DFT results

ZnCo₃Si₅ (P3m1, no. 156), (112̄0) face, 3.8 Å slab / WC (remark: doubtful: it includes the strain energy of another functional's geometry) / specific surface energy 1.87 J/m²
NiMoSi (F4̄3m, no. 216), (110) face, 5.9 Å slab / PBE / avg. NN distance rNN 2.377 angstrom / height difference between the highest and lowest nuclei in the film 4.057 angstrom / minimum nearest-neighbour distance 2.324 angstrom
WNb (Cmmm, no. 65), (010) face, 6.8 Å slab / PBE / workfunction 4.68 eV
alpha-quartz SiO₂, (0001) face, 11.0 Å slab / PBE (remark: doubtful) / avg. NN distance rNN 1.613 angstrom
alpha-Zr (P6₃/mmc, no. 194), (0001) face, 15.5 Å slab / PBEsol / workfunction 3.68 eV [lab value: Zr (hcp, P63/mmc): work function 4.1 eV (298.15 K)]
ZnCdSeTe (P3m1, no. 156), (112̄0) face, 4.4 Å slab / PBE+D3(BJ) / computed bandgap energy 2.36 eV
Zr₃Cl₂F₄, two-dimensional (2D) nanosheet / PET-MAD-S 1.6+D3(BJ) (machine-learned potential) / maximum phonon frequency at Γ (simulation cell) 478.3 cm⁻¹
ZnCdSSe (P3m1, no. 156) / PET-OMAD-S (machine-learned potential) / elastic constant C44 19.01 GPa
WMo3Te8 (Pmm2), neutral Mo-on-Te antisite (site 3 of 4), 24-atom cell / rev-vdW-DF2 / average nearest-neighbor outward relaxation at the defect site -0.186 angstrom / largest displacement of a host atom 0.199 angstrom
NiSi₂ (Fm3̄m, no. 225), (111) face, 9.4 Å slab / r²SCAN (remark: doubtful: it includes the strain energy of another functional's geometry) / specific surface energy 1.14 J/m²
WSe₂, two-dimensional (2D) nanosheet / HSEsol / CBM depth below vacuum 3.36 eV
rock-salt NbC (Fm-3m), neutral C vacancy, 54-atom cell / r²SCAN / electronic density of states near the Fermi level (within about 0.4 eV) 0.381 states/eV per atom